Computed values

TiIr$_{2}$Al$_{5}$ (I4/mmm, no. 139)
functional: PBEsol
near-Fermi-level density of states (DOS, window half-width ≈ 0.2 eV): 0.412 states/eV per atom
shear modulus (VRH average): 93.88 GPa
Hill Young's modulus E$_{H}$: 232.4 GPa
elastic stiffness constant C$_{11}$: 269.6 GPa
elastic stiffness constant C$_{12}$: 103.4 GPa
elastic stiffness constant C$_{13}$: 93.27 GPa

Fe$_{3}$CoNi$_{4}$ (C2/m, no. 12), lattice parameters set to Fe$_{3}$CoPd$_{4}$ values
functional: PBEsol
remark: doubtful
total magnetic moment per atom: 1.6 Bohr magnetons per atom

Zr$_{2}$MoSn$_{2}$Se$_{10}$ (P3m1, no. 156)
functional: HSE06
remark: doubtful: it includes the strain energy of another functional's geometry
formation enthalpy: -0.8 eV atom⁻¹

Mo2AuSe4 (Fd-3m)
functional: PBEsol
remark: not the ground state
near-Fermi-level density of states (DOS, window half-width ≈ 0.4 eV): 0.859 states/eV per atom
DOS spin polarization near E$_{F}$: 32.05 %
highest spin moment of any atom: 1.359 μB

CBrN (I4mm, no. 107), at 4 gigapascals
functional: rVV10
average volume per atom: 20 Å3/atom

In$_{5}$NAs$_{4}$ (I4/mmm, no. 139)
functional: PET-OMat-S (machine-learned potential)
lowest optical phonon frequency at Γ (imaginary shown as negative): -224.6 cm^-1

HfIrSi (Pnma, no. 62)
functional: vdW-DF2
lowest optical phonon frequency at Γ (imaginary shown as negative): 60.17 cm^-1

VMo$_{2}$PtTe$_{8}$ (P2/m, no. 10)
functional: optB88-vdW
formation enthalpy: -0.1 eV atom⁻¹